crystal; space group; method; remark; result; experimental value
CoGe; R-3m; r²SCAN; -; "a-axis length 4.100 Å; c-axis lattice parameter 5.006 Å; mass density 8.992 g/cm^3; ⟨dNN⟩ 2.503 Å; avg. distance from Ge to its 8 NNs 2.508 Å"; CoGe (Ni3Sn4 type, C2/m): density 8.24 g/cm³ (pycnometric)
MoIr4Rh2Ga; P4/mmm; PET-MAD-S 1.6 (machine-learned potential); -; "elastic stiffness coefficient c44 194.8 GPa; ω_max(Γ) of the simulation cell 212.7 1/cm; E_mix (ref. MoRh6Ga and MoIr6Ga, both P4/mmm) -17.00 meV per atom; Poisson's ratio (Voigt–Reuss–Hill average) 0.268; longitudinal wave speed cL in a polycrystal 5.302 km s⁻¹; shear sound speed (polycrystalline) 2.986 km s⁻¹"; -
monoclinic CuAg2AsS4; C2; r²SCAN; -; volume 21 Å3/atom; -
cubic barium iron niobate; Fm-3m; DFT-LDA; not the ground state; magnetization M 0.5 μB/atom; -